With PBEsol ΔSCF on r2SCAN+rVV10 geometries, we obtain for a surface O atom (bonded to 3 Mo, and to Si of the adsorbate; 0.1 Å above the adsorbate-free surface's top heavy atom) beside intact adsorbed SiF4 on p(2×1)-O/Mo(110) (0.5 ML, threefold hollow) (0.89 nm⁻² coverage) (remark: its lab check passed, but had no case like this; partly dissociated, with a bond stretched by over 18%; at best metastable, as a reacted form is lower) a BE(O 1s) relative to the Fermi edge with single-line experimental calibration of 531.70 eV.
Calculations on a surface O atom (bonded to 3 Si; 3.7 Å below the adsorbate-free surface's top heavy atom) beside reacted SiPh(OMe)3 (split into C8H11O2Si (on O) and CH3O (on Si)) on dried a-SiO2 with strained, exposed Si atoms and 1.4 free OH groups per nm² (0.69 nm⁻² coverage) with HSE06 ΔSCF on r2SCAN+rVV10 geometries (remark: its lab check passed, but had no case like this; one small patch, and a learned potential made the glass; the surface is metastable, as it has a lower form; other products may be lower) yield a binding energy Eb of the oxygen 1s level with respect to the vacuum level of the surface without adsorbates (calibrated to one measured line) of 539.06 eV and an O 1s core-level shift with respect to the substrate line of 0.90 eV.